cubic ScAl in Pm-3m, no. 221, Co diffusion by exchange with a vacancy, at a Sc lattice site with a paired Sc vacancy, rich limits bounded by the pure elements or by spontaneously forming vacancies, no competing compounds included; DFT (r2SCAN) (remark: this method missed its lab check; the whole cell distorts, so it may depend on the cell's size; may not be converged with the cell's size; diffusion in real samples may be far faster); E_a for diffusion, equilibrium c_v, Sc-rich: 2.57 eV; E_a for diffusion, equilibrium c_v, Al-rich: 1.58 eV
hexagonal Re in P63/mmc, no. 194, Zr diffusion by exchange with a vacancy, substitutional on the Re site, paired with V_Re; optB86b-vdW on r2SCAN geometries (remark: the same calculation in r2SCAN missed its lab check on differences between solutes); intrinsic diffusion activation energy (equilibrium vacancies): 4.45 eV; E_a for diffusion at constant c_v: 1.12 eV
cubic Ag in Fm-3m, no. 225, Sc diffusion by exchange with a vacancy, substitutional on the Ag site, paired with V_Ag; PBEsol on r2SCAN geometries (remark: the same calculation in r2SCAN missed its lab check on differences between solutes); intrinsic diffusion activation energy (equilibrium vacancies): 1.74 eV; E_a for diffusion at constant c_v: 0.75 eV
RhAl in Pm-3m, Nb migration by the vacancy mechanism, on Rh's site, paired with a vacancy of Rh, rich limits set by the pure elements or spontaneous vacancies, ignoring other compounds; optB86b-vdW on r2SCAN geometries (remark: the same calculation in r2SCAN missed its lab check; an upper bound; diffusion in real samples may be far faster); E_a for diffusion, equilibrium c_v, Rh-rich: 5.02 eV; E_a for diffusion, equilibrium c_v, Al-rich: 3.29 eV
hexagonal MoP in P-6m2, no. 187, Pt diffusion by exchange with a vacancy, at a P lattice site with a paired P vacancy, rich limits bounded by the pure elements or by spontaneously forming vacancies, no competing compounds included; RPBE on r2SCAN geometries (remark: the same calculation in r2SCAN missed its lab check; diffusion in real samples may be far faster); E_a for diffusion, equilibrium c_v, Mo-rich: 2.99 eV; E_a for diffusion, equilibrium c_v, P-rich: 4.25 eV
cubic NiSi2 in Fm-3m, no. 225, Sc diffusion by exchange with a vacancy, Sc on an Ni site next to an Ni vacancy, the lowest-energy complex having Sc shifted to Si's site, μ limits set by elemental references or spontaneous vacancies, other phases excluded; DFT (r2SCAN) (remark: this method missed its lab check; an upper bound; diffusion in real samples may be far faster); E_a for diffusion, equilibrium c_v, Ni-rich: 3.57 eV; E_a for diffusion, equilibrium c_v, Si-rich: 3.24 eV
hexagonal Ti5Si3 in P63/mcm, no. 193, Ge diffusion by exchange with a vacancy, Ge on an Ti site next to an Ti vacancy, the lowest-energy complex having Ge shifted to Si's site, μ limits set by elemental references or spontaneous vacancies, other phases excluded; optB86b-vdW on r2SCAN geometries (remark: the same calculation in r2SCAN missed its lab check; an upper bound; diffusion in real samples may be far faster); E_a for diffusion, equilibrium c_v, Ti-rich: 4.85 eV; E_a for diffusion, equilibrium c_v, Si-rich: 3.61 eV
orthorhombic ZrSi2 in Cmcm, no. 63, Co diffusion by exchange with a vacancy, replacing Si, paired with a vacancy on the Si sublattice, axis lengths c < a < b, element-rich limits from the pure elements or spontaneous vacancy formation, ignoring other compounds; PBEsol on r2SCAN geometries (remark: the same calculation in r2SCAN missed its lab check; diffusion in real samples may be far faster); E_a for diffusion, equilibrium c_v, Zr-rich: 1.32 eV; E_a for diffusion, equilibrium c_v, Si-rich: 2.46 eV
hexagonal Ta2AlC in P63/mmc, no. 194, Ag diffusion by exchange with a vacancy, substitutional on the Al site, paired with V_Al; RPBE on r2SCAN geometries (remark: the same calculation in r2SCAN missed its lab check; diffusion in real samples may be far faster); E_a for diffusion, equilibrium c_v, vs. bulk Al: 3.45 eV
Ti2AlN in P63/mmc, Fe migration by the vacancy mechanism, on Al's site, paired with a vacancy of Al; RPBE on r2SCAN geometries (remark: the same calculation in r2SCAN missed its lab check; diffusion in real samples may be far faster); E_a for diffusion, equilibrium c_v, vs. bulk Al: 3.74 eV
hexagonal Ti in P63/mmc, no. 194, Ca diffusion by exchange with a vacancy, substitutional on the Ti site, paired with V_Ti; PBEsol on r2SCAN geometries (remark: the same calculation in r2SCAN missed its lab check on differences between solutes; a structure wasn't relaxed in its final electronic state); intrinsic diffusion activation energy (equilibrium vacancies): 2.44 eV; E_a for diffusion at constant c_v: 0.22 eV
cubic W in Pm-3n, no. 223, vanadium diffusion by exchange with a vacancy, substitutional on the W site, paired with V_W; PBEsol on r2SCAN geometries (remark: the same calculation in r2SCAN missed its lab check on differences between solutes); intrinsic diffusion activation energy (equilibrium vacancies): 6.47 eV; E_a for diffusion at constant c_v: 2.71 eV
hexagonal Zr in P63/mmc, no. 194, Cd diffusion by exchange with a vacancy, substitutional on the Zr site, paired with V_Zr; RPBE on r2SCAN geometries (remark: the same calculation in r2SCAN missed its lab check on differences between solutes); intrinsic diffusion activation energy (equilibrium vacancies): 2.73 eV; E_a for diffusion at constant c_v: 0.67 eV
tetragonal Ru2Al3 in I4/mmm, no. 139, Sb diffusion by exchange with a vacancy, Sb on an Ru site next to an Ru vacancy, the lowest-energy complex having Sb shifted to Al's site, μ limits set by elemental references or spontaneous vacancies, other phases excluded; optB86b-vdW on r2SCAN geometries (remark: the same calculation in r2SCAN missed its lab check; an upper bound; diffusion in real samples may be far faster); E_a for diffusion, equilibrium c_v, Ru-rich: 5.23 eV; E_a for diffusion, equilibrium c_v, Al-rich: 3.56 eV
cubic ZrN in Fm-3m, no. 225, Pd diffusion by exchange with a vacancy, at a N lattice site with a paired N vacancy, rich limits bounded by the pure elements or by spontaneously forming vacancies, no competing compounds included; PBEsol on r2SCAN geometries (remark: the same calculation in r2SCAN missed its lab check; diffusion in real samples may be far faster); E_a for diffusion, equilibrium c_v, Zr-rich: 3.37 eV; E_a for diffusion, equilibrium c_v, N-rich: 6.34 eV
trigonal Ni2Al3 in P-3m1, no. 164, vanadium diffusion by exchange with a vacancy, at an Al lattice site with a paired Al vacancy, rich limits bounded by the pure elements or by spontaneously forming vacancies, no competing compounds included; RPBE on r2SCAN geometries (remark: the same calculation in r2SCAN missed its lab check; an upper bound; diffusion in real samples may be far faster); E_a for diffusion, equilibrium c_v, Ni-rich: 2.32 eV; E_a for diffusion, equilibrium c_v, Al-rich: 3.31 eV
trigonal W2C in P-31m, no. 162, vanadium diffusion by exchange with a vacancy, at a W lattice site with a paired W vacancy, rich limits bounded by the pure elements or by spontaneously forming vacancies, no competing compounds included; DFT (r2SCAN) (remark: this method missed its lab check; diffusion in real samples may be far faster); E_a for diffusion, equilibrium c_v, W-rich: 4.00 eV; E_a for diffusion, equilibrium c_v, C-rich: 3.96 eV
trigonal Ta2C in P-3m1, no. 164, Pd diffusion by exchange with a vacancy, at a Ta lattice site with a paired Ta vacancy, rich limits bounded by the pure elements or by spontaneously forming vacancies, no competing compounds included; DFT (r2SCAN) (remark: this method missed its lab check; diffusion in real samples may be far faster); E_a for diffusion, equilibrium c_v, Ta-rich: 8.03 eV; E_a for diffusion, equilibrium c_v, C-rich: 6.93 eV
cubic NbC in Fm-3m, no. 225, Ge diffusion by exchange with a vacancy, at a Nb lattice site with a paired Nb vacancy, rich limits bounded by the pure elements or by spontaneously forming vacancies, no competing compounds included; optB86b-vdW on r2SCAN geometries (remark: the same calculation in r2SCAN missed its lab check; diffusion in real samples may be far faster); E_a for diffusion, equilibrium c_v, Nb-rich: 7.84 eV; E_a for diffusion, equilibrium c_v, C-rich: 7.71 eV
trigonal Nb2N in P-31m, no. 162, Sc diffusion by exchange with a vacancy, at a Nb lattice site with a paired Nb vacancy, rich limits bounded by the pure elements or by spontaneously forming vacancies, no competing compounds included; PBEsol on r2SCAN geometries (remark: the same calculation in r2SCAN missed its lab check; diffusion in real samples may be far faster); E_a for diffusion, equilibrium c_v, Nb-rich: 6.44 eV; E_a for diffusion, equilibrium c_v, N-rich: 4.83 eV
trigonal Ta2N in P-31m, no. 162, Ge diffusion by exchange with a vacancy, at a Ta lattice site with a paired Ta vacancy, rich limits bounded by the pure elements or by spontaneously forming vacancies, no competing compounds included; PBEsol on r2SCAN geometries (remark: the same calculation in r2SCAN missed its lab check; diffusion in real samples may be far faster); E_a for diffusion, equilibrium c_v, Ta-rich: 5.62 eV; E_a for diffusion, equilibrium c_v, N-rich: 4.04 eV
cubic Al in Fm-3m, no. 225, Y diffusion by exchange with a vacancy, substitutional on the Al site, paired with V_Al; DFT (r2SCAN) (remark: this method missed its lab check on differences between solutes); intrinsic diffusion activation energy (equilibrium vacancies): 1.15 eV; E_a for diffusion at constant c_v: 0.42 eV
MoC in P-6m2, Ga migration by the vacancy mechanism, on Mo's site, paired with a vacancy of Mo, rich limits set by the pure elements or spontaneous vacancies, ignoring other compounds; RPBE on r2SCAN geometries (remark: the same calculation in r2SCAN missed its lab check; diffusion in real samples may be far faster); E_a for diffusion, equilibrium c_v, Mo-rich: 7.73 eV; E_a for diffusion, equilibrium c_v, C-rich: 7.36 eV
hexagonal TaSi2 in P6222, no. 180, Be diffusion by exchange with a vacancy, at a Si lattice site with a paired Si vacancy, rich limits bounded by the pure elements or by spontaneously forming vacancies, no competing compounds included; optB86b-vdW on r2SCAN geometries (remark: the same calculation in r2SCAN missed its lab check; diffusion in real samples may be far faster); E_a for diffusion, equilibrium c_v, Ta-rich: 2.22 eV; E_a for diffusion, equilibrium c_v, Si-rich: 2.90 eV
Mo3Si in Pm-3n, Fe migration by the vacancy mechanism, on Mo's site, paired with a vacancy of Mo, rich limits set by the pure elements or spontaneous vacancies, ignoring other compounds; optB86b-vdW on r2SCAN geometries (remark: the same calculation in r2SCAN missed its lab check; an upper bound; diffusion in real samples may be far faster); E_a for diffusion, equilibrium c_v, Mo-rich: 4.16 eV; E_a for diffusion, equilibrium c_v, Si-rich: 3.75 eV
tetragonal WSi2 in I4/mmm, no. 139, Ir diffusion by exchange with a vacancy, at a W lattice site with a paired W vacancy, rich limits bounded by the pure elements or by spontaneously forming vacancies, no competing compounds included; optB86b-vdW on r2SCAN geometries (remark: the same calculation in r2SCAN missed its lab check; may not be converged with the cell's size; an upper bound; diffusion in real samples may be far faster); E_a for diffusion, equilibrium c_v, W-rich: 8.92 eV; E_a for diffusion, equilibrium c_v, Si-rich: 8.00 eV
RuTi in Pm-3m, Sc migration by the vacancy mechanism, on Ti's site, paired with a vacancy of Ti, rich limits set by the pure elements or spontaneous vacancies, ignoring other compounds; optB86b-vdW on r2SCAN geometries (remark: the same calculation in r2SCAN missed its lab check; an upper bound; diffusion in real samples may be far faster); E_a for diffusion, equilibrium c_v, Ru-rich: 4.53 eV; E_a for diffusion, equilibrium c_v, Ti-rich: 6.06 eV
cubic RuSi in Pm-3m, no. 221, Rh diffusion by exchange with a vacancy, at a Ru lattice site with a paired Ru vacancy, rich limits bounded by the pure elements or by spontaneously forming vacancies, no competing compounds included; optB86b-vdW on r2SCAN geometries (remark: the same calculation in r2SCAN missed its lab check; an upper bound; sensitive to the numerical settings; diffusion in real samples may be far faster); E_a for diffusion, equilibrium c_v, Ru-rich: 4.96 eV; E_a for diffusion, equilibrium c_v, Si-rich: 4.36 eV
Mo2C in Pbcn, Sb migration by the vacancy mechanism, on Mo's site, paired with a vacancy of Mo, axes a < c < b, rich limits set by the pure elements or spontaneous vacancies, ignoring other compounds; RPBE on r2SCAN geometries (remark: the same calculation in r2SCAN missed its lab check; diffusion in real samples may be far faster); E_a for diffusion, equilibrium c_v, Mo-rich: 4.46 eV; E_a for diffusion, equilibrium c_v, C-rich: 4.18 eV
TiC in Fm-3m, Sc migration by the vacancy mechanism, on Ti's site, paired with a vacancy of Ti, rich limits set by the pure elements or spontaneous vacancies, ignoring other compounds; DFT (r2SCAN) (remark: this method missed its lab check; an upper bound; a lower path may be missing; diffusion in real samples may be far faster); E_a for diffusion, equilibrium c_v, Ti-rich: 10.80 eV; E_a for diffusion, equilibrium c_v, C-rich: 10.00 eV
cubic ZrC in Fm-3m, no. 225, Pt diffusion by exchange with a vacancy, at a C lattice site with a paired C vacancy, rich limits bounded by the pure elements or by spontaneously forming vacancies, no competing compounds included; optB86b-vdW on r2SCAN geometries (remark: the same calculation in r2SCAN missed its lab check; diffusion in real samples may be far faster); E_a for diffusion, equilibrium c_v, Zr-rich: 3.22 eV; E_a for diffusion, equilibrium c_v, C-rich: 4.40 eV
orthorhombic Ni2Si in Pnma, no. 62, Al diffusion by exchange with a vacancy, at a Ni lattice site with a paired Ni vacancy, cell axes ordered b < a < c, rich limits bounded by the pure elements or by spontaneously forming vacancies, no competing compounds included; DFT (r2SCAN) (remark: this method missed its lab check; diffusion in real samples may be far faster); E_a for diffusion, equilibrium c_v, Ni-rich: 2.35 eV; E_a for diffusion, equilibrium c_v, Si-rich: 1.56 eV